Computed values

| formula | symmetry | method | lowest optical phonon at the zone centre (negative if imaginary) [cm⁻¹] | mean electronic relative permittivity | mean linear thermal expansion coefficient at 300 K [10⁻⁶/K] | thermal expansion coefficient across the c axis at 300 K [10⁻⁶/K] | thermal expansion coefficient along the c axis at 300 K [10⁻⁶/K] | mean Grüneisen parameter at 300 K |
|---|---|---|---|---|---|---|---|---|
| RbScSe2 | R-3m | PBEsol | 76.64 | 6.738 | 16.23 | 14.76 | 19.17 | 1.409 |